Computed values

With r²SCAN on HSE06 geometries, we obtain for a Ti(Hf)-F(O) pair in o-HfO2 (Pca21, #29) (charge 0, spin 1/2, on the O site with 3 Hf at a mean 2.10 Å, about C1 symmetry, nucleus: O with 1 Ti at 2.09 Å and 3 Hf at 2.11 to 2.22 Å, 2.09 Å from the atom with the most spin) (remark: the electron may be partly the host's own) a CQ(¹⁷O) of -0.76 MHz and a local spin population from Voronoi analysis of 0.021 electrons.